[PET-OMat-S (machine-learned potential)] monoclinic Al₄Co₄NbTaTi₂ [No. 8], +1.5% isotropic strain within the (001) plane: total energy per atom referenced to zero strain = 4.642 meV atom⁻¹, mean in-plane normal stress in the tension-positive convention = 3.517 GPa
[HSE06+D3(BJ)] trigonal SnNbHfS₆ [No. 163]: DOS near EF (about ±0.4 eV) = 0.179 states/eV per atom